Q: What does SevenNet-0 (machine-learned potential) give for CsSr2O6I in R3?
A: The shear modulus (Hill average) is 25.21 GPa, the Young's modulus (Hill average) is 66.12 GPa, the elastic constant C11 is 106.8 GPa, the elastic constant C12 is 51.46 GPa, the elastic constant C13 is 36.39 GPa and the elastic constant C33 is 76.33 GPa.

Task: estimate the PET-MAD-S 1.6+D3(BJ) (machine-learned potential) result for Cs3K2AuSb2 in R-3m.
Answer: shear modulus (Hill average) 8.49 GPa, Young's modulus (Hill average) 21.88 GPa, elastic constant C11 33.67 GPa, elastic constant C12 10.63 GPa, elastic constant C13 5.35 GPa and elastic constant C33 45.49 GPa

Task: estimate the PET-OMat-S (machine-learned potential) result for MgNi2P2 in I4/mmm.
Answer: shear modulus (Hill average) 40.86 GPa, Young's modulus (Hill average) 111.3 GPa, elastic constant C11 206.2 GPa, elastic constant C12 73.34 GPa, elastic constant C13 105.8 GPa and elastic constant C33 243.5 GPa

Task: estimate the PET-MAD-S 1.6 (machine-learned potential) result for LiKGeF6 in P312.
Answer: shear modulus (Hill average) 17.19 GPa, Young's modulus (Hill average) 44.00 GPa, elastic constant C11 61.37 GPa, elastic constant C12 22.84 GPa, elastic constant C13 20.15 GPa and elastic constant C33 52.15 GPa

Q: What does MACE-MPA-0 (machine-learned potential) give for SnPb3Te4 in R-3m?
A: The shear modulus (Hill average) is 20.30 GPa, the Young's modulus (Hill average) is 51.65 GPa, the elastic constant C11 is 63.81 GPa, the elastic constant C12 is 20.34 GPa, the elastic constant C13 is 29.51 GPa and the elastic constant C33 is 54.09 GPa.

Task: estimate the HISS result for Co3TiB in Pm-3m.
Answer: shear modulus (Hill average) 130.3 GPa, Young's modulus (Hill average) 337.2 GPa, elastic constant C11 536.9 GPa, elastic constant C12 139.4 GPa, elastic constant C44 97.65 GPa and Poisson's ratio (Hill average) 0.293

Q: What does GGA-PBEsol give for TaNa7O6 in R3?
A: The shear modulus (Hill average) is 13.28 GPa, the Young's modulus (Hill average) is 37.42 GPa, the elastic constant C11 is 89.41 GPa, the elastic constant C12 is 79.22 GPa and the elastic constant C13 is 44.01 GPa.

Q: What does SevenNet-0+D3(BJ) (machine-learned potential) give for As2OS2 in P1?
A: The shear modulus (Hill average) is 10.67 GPa, the Young's modulus (Hill average) is 27.26 GPa and the Poisson's ratio (Hill average) is 0.278.

Q: What does PET-MAD-S 1.6+D3(BJ) (machine-learned potential) give for ordered In0.2Al0.8N in R-3m?
A: The shear modulus (Hill average) is 172.1 GPa, the Young's modulus (Hill average) is 420.1 GPa, the elastic constant C11 is 519.5 GPa, the elastic constant C12 is 144.7 GPa, the elastic constant C13 is 81.42 GPa and the elastic constant C33 is 601.2 GPa.

Task: estimate the GGA-PBEsol result for In8N5P3 in P3m1.
Answer: shear modulus (Hill average) 37.36 GPa, Young's modulus (Hill average) 99.17 GPa, elastic constant C11 146.6 GPa, elastic constant C12 69.13 GPa, elastic constant C13 66.59 GPa and elastic constant C33 164.9 GPa

Q: What does PET-MAD-S 1.6 (machine-learned potential) give for KBiSSe in R3m?
A: The shear modulus (Hill average) is 21.65 GPa, the Young's modulus (Hill average) is 54.21 GPa, the elastic constant C11 is 69.57 GPa, the elastic constant C12 is 20.26 GPa, the elastic constant C13 is 23.42 GPa and the elastic constant C33 is 55.42 GPa.

Task: estimate the PET-MAD-S 1.6 (machine-learned potential) result for Ga3In2BSb6 in Pmm2.
Answer: shear modulus (Hill average) 29.01 GPa, Young's modulus (Hill average) 73.30 GPa, Poisson's ratio (Hill average) 0.263, Vickers hardness (empirical estimate) 4.381 GPa, longitudinal speed of sound in a polycrystal 3.985 km/s and transverse speed of sound in a polycrystal 2.259 km/s